Simulation summary

[HSE06+D3(BJ)//r2SCAN+rVV10] individual nickel adatom on the surface of monolayer 1T-HfS₂, non-reacted adsorption configuration (remark: the same calculation in r2SCAN+rVV10 missed its lab check): binding energy relative to the free atom (positive = bound) = 3.35 eV
[r2SCAN] complex of one oxygen vacancy and 2 additional hydrogen atoms near the boundary between an amorphous Al₂O₃ film and bixbyite-phase In₂O₃(001), depth into In₂O₃ (bixbyite) from interface 1: 2.4 Å (remark: one site in one model; a metastable level in HSE06; the passivant doesn't stay bonded at the defect; its depth differs with its charge; the same calculation in HSE06 missed its lab check): EV-referenced ε(+3/+2) of bixbyite In₂O₃ = 0.75 eV
[harmonic transition-state theory on optB88-vdW//rev-vdW-DF2] the reaction HCN* → CN* + H* on Ru(10-15) (remark: the same calculation in rev-vdW-DF2 missed its lab check on barriers): lg(k_fwd/s⁻¹) at 200 °C = 10.6, lg(k_fwd/s⁻¹) at 300 °C = 11.1, lg(k_fwd/s⁻¹) at 400 °C = 11.5, base-10 logarithm of the per-site reverse rate constant in s⁻¹ at 300 °C and unit coverages = 6.2, log₁₀ of the surface reaction probability per collision from the gas phase at 300 °C = 0.0
[PBE0-D3(BJ)//ωB97X-D3(BJ)] gaseous ZnEt(nPr), name: ethyl(propyl)zinc: VIE = 8.34 eV
[r2SCAN] Si [Fd-3m], (111) cleavage with S replacing Si atoms at the fracture plane, sulfur sheet concentration 1.95/nm², equivalent to 1 in every 4 primitive planar cells, neutral supercell, split at an interlayer distance of 2.36 Å (remark: on a k-mesh that may miss the band edges): calculated Eg (rigid opening δ = 2.2 Å) = 0.01 eV
[detailed balance with unit sticking on rev-vdW-DF2] CH₄ adsorbed on the Ir (211) facet (remark: this method missed its lab check on binding energies): log₁₀ of the desorption rate coefficient in s⁻¹ at 200 °C = 11.6, log₁₀ of the desorption rate coefficient in s⁻¹ at 300 °C = 11.9, log₁₀ of the desorption rate coefficient in s⁻¹ at 400 °C = 12.0
[PBEsol] beryllium- and zirconium-codoped wurtzite GaN, with 8.33% and 8.33% of cation sites occupied, respectively, cell and ions relaxed to zero stress, one Ga₄₀Be₄Zr₄N₄₈ SQS cell, single ferroelectric domain (remark: not checked against measurements): elastic stiffness constant C11 = 315 GPa, elastic stiffness constant C12 = 127 GPa, elastic stiffness constant C13 = 104 GPa, elastic stiffness constant C33 = 328 GPa, elastic stiffness constant C44 = 81 GPa
[RPBE] Mo5/Co(0001), lowest total energy among the structures sampled, no cluster-surface reaction (remark: the same calculation in r2SCAN+rVV10 missed its lab check; rests on an intact structure that is metastable against reacting with the surface): binding energy per atom relative to isolated adatoms (positive = bound) = 0.90 eV, adatom detachment energy (one atom, final state an isolated adatom) = 0.87 eV, excess energy per atom relative to the bulk metal = 1.34 eV, cohesive energy per atom of the adsorbed cluster, including its bonding to the surface, vs. free atoms (positive = bound) = 4.31 eV, energy required to break up into separate 3- and 2-atom clusters on the surface = 1.11 eV
[a collision-limit estimate on ωB97M(2)//PBE0-D3(BJ)] gas-phase reaction ZnMe2(NH3) → ZnMe2 + NH3 (remark: not checked against measurements): common logarithm of an upper bound on the high-pressure-limit rate constant in s⁻¹ at 200 °C = 12.3, common logarithm of an upper bound on the high-pressure-limit rate constant in s⁻¹ at 300 °C = 12.8, common logarithm of an upper bound on the high-pressure-limit rate constant in s⁻¹ at 400 °C = 13.1
[r2SCAN+rVV10] initially bare Al(110), after adsorbing 1.1 O per nm², 0.90 nm² cell: pre-modification mean Bader charge of surface Al that becomes bonded to 1 added O = -0.02 e, mean QTAIM (Bader) atomic charge of surface Al in the modified surface, 1 added O attached = 0.69 e, starting mean length of the surviving Al–Al back bonds at surface Al to which 1 added O will be bonded = 2.801 Å, mean interatomic distance along intact Al–Al back bonds in the modified surface, for surface Al binding 1 added O = 2.834 Å
[optB88-vdW//rev-vdW-DF2] C-covered RuAl(110) surface with Al/Ru termination (atomic C adlayer), slab area 1.01 × 10⁻¹⁴ cm² per cell (remark: not checked against measurements; the surface itself rearranges; at best metastable in rev-vdW-DF2): average formation energy per adsorbate at a coverage of 11.8 nm⁻², relative to gas-phase CH₄ and H₂ = 2.49 eV
[r2SCAN] amorphous In-Ga-Zn-O (In:Ga:Zn = 5:1:6), H atom (of a hydroxyl; nearest O at 0.971 and 2.73 Å; its O has Zn at 1.99 Å (which has 4 O), Zn at 2.08 Å (4 O), In at 2.35 Å (6 O)) at interstitial H (charge -1; as a hydroxyl; nearest metals Zn at 2.4 Å, Zn at 2.5 Å, In at 2.7 Å, Zn at 2.9 Å and Zn at 3.3 Å) (remark: such values missed their lab check, which had only other elements; a learned potential made the glass; it may ionize in a larger cell; metals trap two of the electrons, and in HSE06 such forms are almost never as stable as charge +1): nuclear quadrupole coupling constant C_Q of ²H = 0.289 MHz, η (EFG) = 0.01
[r2SCAN-D4//ωB97X-D3(BJ)] gas-phase dissociative ionization e⁻ + GeHEt → GeEt + H⁺ + 2 e⁻ (remark: not checked against measurements): 0 K thermochemical threshold energy = 16.44 eV
[optB88-vdW//rev-vdW-DF2] decomposition of the PH adsorbate to H and P adatoms on rhodium (111) (remark: the same calculation in rev-vdW-DF2 missed its lab check; the saddle is mainly another motion than the bond's breaking): activation energy from the adsorbed reactant = 0.32 eV
[LAK on r2SCAN geometries] am-InGaZnO₄, Ga atom (bonded to 4 O; 2.68 Å from the defect) at interstitial H (charge -1; as a hydroxyl; nearest metals Ga at 2.4 Å, Ga at 2.5 Å, Ga at 2.7 Å, In at 2.8 Å and Ga at 2.9 Å) (remark: such values missed their lab check; a learned potential made the glass; it may ionize in a larger cell; metals trap two of the electrons, and in HSE06 such forms are almost never as stable as charge +1): C_Q(⁷¹Ga) = 20.8 MHz
[r2SCAN] SrTiO3 [Pm-3m], cubic perovskite structure, in shear on (110) along [1-10], other stresses relaxed (remark: in r2SCAN the structure is unstable, or nearly so, even before it's strained; on a k-mesh that may miss the band edges): calculated bandgap under a shear strain of 17.5% = 1.92 eV, calculated bandgap under a shear strain of 21% = 1.85 eV, calculated bandgap under a shear strain of 24.5% = 1.78 eV, calculated bandgap under a shear strain of 28% = 1.72 eV, calculated bandgap under a shear strain of 31.5% = 1.66 eV, calculated bandgap under a shear strain of 35% = 1.59 eV
[PBE0-D3(BJ)] gas-phase reaction Al(NMe2)3 → AlH(NMe2)2 + MeN=CH2 (remark: not checked against measurements): reaction enthalpy at 298 K = 175.9 kJ/mol, entropy of reaction, ΔS_rxn (T = 298 K, P = 1 bar) = 184 J/(mol K)
[rev-vdW-DF2] SiF₃(ads) on CoSi₂(111) with Si termination: smallest bond length between Si of the adsorbate and Co of the surface = 2.29 Å, shortest Si(adsorbate)–Si(surface) bond length = 2.92 Å, adsorbate F–Si bond length = 1.61 Å
[HSE06] m-HfO₂, Hf-site Ru, charge +1, spin 3/2, about C1 symmetry, nucleus: O with 1 Ru at 2.06 Å and 3 Hf at 2.20 to 2.43 Å, 2.06 Å from the atom with the most spin: p-orbital spin population in the atom's PAW sphere = 0.065 electrons
[transition-state theory on ωB97M-V//r2SCAN+rVV10] a-Si₃N₄ slab terminated by NH₂ (4.3 nm⁻²) and NH (4.3 nm⁻²), SiH3Cl adsorbed, 1.16 nm² of surface per supercell (remark: not checked against measurements; one patch of a glass that a learned potential made; the slab has a lower form): activation energy of non-dissociative desorption at 250 °C (Arrhenius) = 0.75 eV, log10 k_des (k_des in s⁻¹) for desorption of the intact molecule at 150 °C = 8.0, log10 k_des (k_des in s⁻¹) for desorption of the intact molecule at 250 °C = 9.8, log10 k_des (k_des in s⁻¹) for desorption of the intact molecule at 350 °C = 10.9, log10 k_des (k_des in s⁻¹) for desorption of the intact molecule at 450 °C = 11.7
[RPBE + defect scattering theory] CuAl [C2/m], W on Al's site, the 4i Al site whose nearest neighbor is Cu at 2.50 Å, cell with β = 125° (remark: not checked against measurements): Δρ0,avg/c in the dilute limit = 37.5 μΩ cm per at.%
[r2SCAN + Boltzmann transport] LuRu [Pm-3m] (remark: this method missed its lab check): electron mean free path at 295 K, ρλ/ρph = 10.1 nm, current-weighted electron mean free path at 295 K = 11.7 nm
[r2SCAN] amorphous In-Ga-Zn-O (In:Ga:Zn = 1:1:4), Zn atom (bonded to 4 O at 1.92 to 1.97 Å), quenched structure 2, no defects (remark: such values missed their lab check; a learned potential made the glass): ⁶⁷Zn NQCC (C_Q) = -14.6 MHz, η (EFG) = 0.63
[LC-ωPBE-D3(BJ)/SMD//B3LYP-D4 with no outer waters] aqueous half-reaction [CrO3F]⁻ + 2 H2O + 3 H⁺ + 3 e⁻ ⇌ [CrF(OH)3(H2O)2]⁻ (remark: the same calculation in ωB97M-V/SMD missed its lab check; the method's mean absolute error on like measurements is 0.44 V): standard half-cell reduction potential versus SHE = 1.04 V